First-principles data

compound	space group	case	method	mean bond length d_C–Si from the defect C to its 3 nearest Si atoms (64-atom host supercell, 1×1×1 k-mesh) [Å]
diamond cubic silicon	Fd-3m	complex formed by a substitutional carbon dopant and a substitutional antimony dopant, trigonal C_3v center, charge q = 0	PBEsol at r2SCAN's lattice	1.971